| Crystal | Symmetry | Functional | Result |
|---|---|---|---|
| C1 Ge1 Sn2 | P-4m2 | vdW-DF2 | C13 29.39 GPa; C33 67.34 GPa; C44 34.82 GPa; Voigt-Reuss-Hill Poisson ratio ν_VRH 0.252; empirical Vickers hardness estimate 3.986 GPa; longitudinal sound velocity v_l (polycrystalline) 3.926 km/s |
| La2 O6 Pb1 Sn1 | R-3 | GGA-PBEsol | C13 43.34 GPa; C33 116.2 GPa; C44 33.99 GPa; Voigt-Reuss-Hill Poisson ratio ν_VRH 0.308; longitudinal sound velocity v_l (polycrystalline) 4.504 km/s; polycrystalline shear wave velocity 2.373 km/s |
| Ge5SiN8 | R-3m | GGA-PBEsol | C13 83.19 GPa; C33 562.8 GPa; C44 156.3 GPa |
| CdCuO2 | P4/mmm | GGA-PBEsol | C13 67.04 GPa; C33 190.0 GPa; C44 15.93 GPa; Voigt-Reuss-Hill Poisson ratio ν_VRH 0.367 |